DFT results

compound & case & functional & remark & activation barrier from the adsorbed reactant [eV] & energy of the transition state relative to the gas-phase reactant [eV] \\
\hline
reaction Al(CH3CH(CH2)CH3)3* → Al(CH3CH(CH2)CH3)2* + CH3CH(CH2)CH3* on Al/Ni-terminated NiAl(110) precovered with 3.0 (EtCp) per nm² & simulation cell of 1.64 nm² in the surface plane & r2SCAN+rVV10//rev-vdW-DF2 & the same calculation in rev-vdW-DF2 missed its lab check on clean surfaces' barriers; only an estimate, as no saddle converged & 3.04 & 2.09 \\